PBEsol run on LaInSi (space group P63/mmc) finished: calculated band gap Eg = 0.0 eV
LDA run on KNa2AsS4 (space group I-42m) finished: hole effective mass (harmonic mean over directions) = 1.423 m₀, c11 = 58.15 GPa, c12 = 20.21 GPa, c13 = 16.66 GPa, c33 = 31.68 GPa, c44 = 9.05 GPa